- near-interface N_O in an a-SiO<sub>2</sub>/a-InGaZnO<sub>4</sub> stack, 1.3 Å into the amorphous InGaZnO4 from interface 1, at a site bonded to 1 Ga + 2 In: TASK (remark: one site in one model; a metastable level in HSE06; the glass itself may hold the carrier; includes a wider rearrangement of the stack; not converged with the cell's size; the same calculation in HSE06 missed its lab check) ε(+2/+1) − E<sub>VBM</sub>, a-InGaZnO<sub>4</sub> 0.87 eV